CuAuO2 (P63/mmc) was studied in DFT (r2SCAN), where its ρ × λ (worst axis) equals 23.0 ×10⁻¹⁶ Ω m² and its spin polarization of the current equals -9 %. SrCl2·2H2O (C2/c) was studied in r2SCAN + SOC, where its magnitude of the valence-band spin splitting equals 0.00 meV, its coefficient α of the SOC-induced valence-band spin splitting equals 0.00 eV Å, its spin-orbit-induced spin splitting in the conduction band equals 0.00 meV and its linear spin-splitting coefficient of the conduction band equals 0.00 eV Å. Within r2SCAN+rVV10, GdScCCl2 (P3m1) is found to have a spontaneous magnetization of 0.81 T. CsMg4BiSb2 (P4/mmm) was studied in r2SCAN+rVV10 shifted to the HSE06 gap, where its long-wavelength index of refraction equals 2.94, its ion-clamped dielectric constant equals 8.64, its 589 nm refractive index equals 3.57, its zero-frequency electronic birefringence Δn(0) equals 0.010, its optical anisotropy Δn (589 nm) equals 0.009 and its direct optical absorption onset E_onset at 1 μm⁻¹ equals 2.08 eV.